Simulation summary

A random alloy of Cu2ZnSiSe1.5S2.5 in Pmn2_1 was studied in HSE, where its computed electronic band gap E_g with SOC included equals 2.26 eV and its computed bandgap bowing coefficient b equals 0.14 eV.